Compound; Symmetry; Theory; Remark; Highest zone-center phonon [cm⁻¹]
Nb2MoCo; Fm-3m; GGA-PBEsol; without LO-TO splitting; 230
HfZrCoSi2; C2/m; GGA-PBEsol; without LO-TO splitting; 432
Zr6MoRh; I4/mmm; PET-OMAD-S (machine-learned potential); without LO-TO splitting; 193
NbCrTe5; P21/m; GGA-PBEsol; without LO-TO splitting; 244
Pd5Sn; Cmmm; GGA-PBEsol; without LO-TO splitting; 212
Mn3Fe4; I4mm; MEAM (force field); without LO-TO splitting; 223
ScCrO4; I41/amd; GGA-PBEsol; without LO-TO splitting; 898
Mg2LaAu4Zn; R-3m; GGA-PBEsol; without LO-TO splitting; 265